Computed values

When Mg₃Pt₄Zn in P4/mmm is calculated with DFT (r2SCAN), the magnetization M is 0.00 μ_B/atom.